an O vacancy with added N near the interface of amorphous SiO2 on amorphous InGaZnO4, 0.3 Å into the amorphous SiO2 from interface 1 by r2SCAN (remark: one site in one model; a nearby site is lower; a lower state of another sort isn't counted; includes a wider rearrangement of the stack; not checked against measurements) -> ΔE_pass relative to N2 molecules, EF at mid-gap of a-InGaZnO4 (negative = exothermic) 1.21 eV, DFT reaction energy of NH3 passivation with 3/2 H2 by-product, EF at mid-gap in amorphous InGaZnO4 (negative values exothermic) 2.20 eV
O vacancy with added N near the amorphous Al2O3/amorphous InGa3Zn2O8 interface, 0.4 Å into the a-Al2O3 from interface 2 by HSE06 (remark: one site in one model; includes a wider rearrangement of the stack; a lower structure may be missing; an unsure charge correction; not checked against measurements) -> ΔE_pass relative to N2 molecules, EF at mid-gap of a-InGa3Zn2O8 (negative = exothermic) 0.64 eV, DFT reaction energy of NH3 passivation with 3/2 H2 by-product, EF at mid-gap in amorphous InGa3Zn2O8 (negative values exothermic) 1.75 eV
O vacancy with added N near the amorphous Al2O3/amorphous InGaZnO4 interface, 2.0 Å into the a-Al2O3 from interface 2 by r2SCAN (remark: one site in one model; a lower structure may be missing; its depth differs with its charge; not checked against measurements) -> ΔE_pass relative to N2 molecules, EF at mid-gap of a-InGaZnO4 (negative = exothermic) 3.35 eV, DFT reaction energy of NH3 passivation with 3/2 H2 by-product, EF at mid-gap in amorphous InGaZnO4 (negative values exothermic) 4.34 eV